compound & space group & case & functional & remark & result \\
\hline
HgP₂ & P4₃2₁2 & - & DFT (PBEsol) & doubtful & hole effective mass (harmonic mean over directions) 0.324 m_0 \\
MgVAsO6 & Cm & +1.5% uniaxial strain along [001] & r2SCAN meta-GGA & doubtful & hole effective mass (harmonic mean over directions) 4.085 m_0 \\
Se₆Sn₂Ti & P3̄m1 & - & r2SCAN+rVV10 & doubtful: the gap is so narrow that the bands may be crossed or inverted & calculated energy gap 0.13 eV \\
LaO₃Sc & P3m1 & - & DFT (PBE) & doubtful: the cell is unstable against strain in DFT & stiffness matrix element C11 181.8 GPa; stiffness matrix element C12 135.1 GPa; stiffness matrix element C13 63.67 GPa; stiffness matrix element C33 110.4 GPa; stiffness matrix element C44 54.19 GPa \\
Sr2ZrRuO6 & I4/m & -1.5% biaxial strain in the (001) plane & r2SCAN meta-GGA & - & a 5.582 Å; c 8.206 Å; mass density 6.021 g/cm^3; average nearest-neighbour interatomic distance 2.110 Å; minimum first-shell distance around Zr 2.053 Å; longest center-to-vertex distance in the Zr coordination polyhedron 2.092 Å \\
ordered SrHf₀.₅Ti₀.₅O₃ & Amm2 & -0.75% (001) biaxial strain & DFT (PBE) & - & effective mass of electrons 1.90 m_0 \\
Fe₅Mn₃ & Cmm2 & - & DFT (PBEsol) & - & average volume per atom 10.8 Å3/atom \\
GeSi₂ & C2/m & ε_[100] = +1.5%, uniaxial & DFT (PBE) & - & a 14.83 Å; b lattice parameter 3.914 Å; c 9.337 Å; mass density 3.285 g/cm^3; average nearest-neighbour interatomic distance 2.392 Å; minimum first-shell distance around Si 2.357 Å \\